First-principles data

The reaction Ta-O + H2S → Ta-SH + H-O of one molecule with one Ta-O bond in Ta$_{2}$O$_{5}$ (amorphous) (attack on Ta bonded to 6 O, cleaving one typical 1.9 Å bond to O that bridges 2 Ta at 141°) was studied in r2SCAN+rVV10 (remark: a learned potential made the glass; other bonds change too), where its zero-point correction to the energy of the molecule beside the bond before it reacts (relative to the free gas and the empty glass) equals 0.15 eV.
The reaction La-O + NH3 → La-NH2 + H-O of one molecule with one La-O bond in La$_{2}$Si$_{2}$O$_{7}$ (amorphous) (one scissile bond of 2.36 Å selected for a low-lying transition state, with 7 O around the target La and 3 La around the leaving O, whose other bonds are at 109° and 110° to it) was studied in r2SCAN+rVV10 (remark: a learned potential made the glass; other bonds change too), where its zero-point correction to the energy of the molecule beside the bond before it reacts (relative to the free gas and the empty glass) equals 0.13 eV.
The reaction Ge-S + H2S → Ge-SH + H-S of one molecule with one Ge-S bond in GeS$_{2}$ (amorphous) (attack on Ge bonded to 4 S, cleaving one typical 2.21 Å bond to S that bridges 2 Ge at 98°) was studied in r2SCAN+rVV10 (remark: a learned potential made the glass), where its zero-point correction to the energy of the molecule beside the bond before it reacts (relative to the free gas and the empty glass) equals 0.08 eV, its zero-point correction to the transition-state energy (relative to the free gas and the empty glass) equals -0.02 eV and its zero-point correction to the reaction energy (from the free gas and the empty glass) equals 0.06 eV.
Within r2SCAN+rVV10, the reaction Si-H + H2S → Si-SH + H2 of one molecule with one Si-H bond in a-Si:H (10% H, H$_{12}$Si$_{108}$ cell) (single Si–H bond (1.49 Å) chosen for a low TS energy, attacked Si with 1 H and 3 Si neighbours, leaving H with 1 Si neighbours) (remark: a learned potential made the glass; some cells of the glass have a lower form) is found to have a zero-point correction to the energy of the molecule beside the bond before it reacts (relative to the free gas and the empty glass) of 0.05 eV and a zero-point correction to the reaction energy (from the free gas and the empty glass, with the by-product removed to the gas) of -0.09 eV.
The reaction Se-Se + HF → Se-F + H-Se of one molecule with one Se-Se bond in As$_{2}$Se$_{3}$ (amorphous) (at one 2.35 Å bond picked for a low transition state, for a low product and as typical, with the attacked Se bonded to 1 Se and 1 As, and the leaving Se to 1 Se and 1 As at an angle of 101° to the bond) was studied in r2SCAN+rVV10 (remark: a learned potential made the glass), where its zero-point correction to the energy of the molecule beside the bond before it reacts (relative to the free gas and the empty glass) equals 0.04 eV.
Within r2SCAN+rVV10, the reaction Hf-O + H2S → Hf-SH + H-O of one molecule with one Hf-O bond in amorphous HfO2 (at one 2.08 Å bond picked for a low transition state and for a low product, with the attacked Hf bonded to 6 O, and the leaving O to 3 Hf at angles of 106° and 147° to the bond) (remark: a learned potential made the glass; other bonds change too) is found to have a zero-point correction to the energy of the molecule beside the bond before it reacts (relative to the free gas and the empty glass) of 0.10 eV.
The reaction P-O + HBr → P-Br + H-O of one molecule with one P-O bond in B- and P-doped silica glass with B:P:Si = 3:2:14 (simulated as Si$_{28}$B$_{6}$P$_{4}$O$_{75}$) (one typical site, d(P–O) = 1.56 Å, ∠P–O–Si = 138°, attacked P coordination 4 O, leaving O coordination 1 P + 1 Si) was studied in r2SCAN+rVV10 (remark: the glass is a bond-switching model), where its zero-point correction to the energy of the molecule beside the bond before it reacts (relative to the free gas and the empty glass) equals 0.05 eV and its zero-point correction to the reaction energy (from the free gas and the empty glass) equals 0.14 eV.
Within r2SCAN+rVV10, the reaction P=O + HCl → P(Cl)-OH of one molecule with one P=O bond in glassy phosphosilicate network of composition Si$_{32}$P$_{4}$O$_{74}$ with 0.125 P atoms per Si (one typical site, bond length 1.45 Å, first shell of attacked P: O at 1.45, 1.57, 1.58, 1.58 Å, first shell of double-bonded O: 1 P) (remark: the glass is a bond-switching model) is found to have a zero-point correction to the energy of the molecule beside the bond before it reacts (relative to the free gas and the empty glass) of 0.06 eV, a zero-point correction to the transition-state energy (relative to the free gas and the empty glass) of 0.14 eV and a zero-point correction to the reaction energy (from the free gas and the empty glass) of 0.16 eV.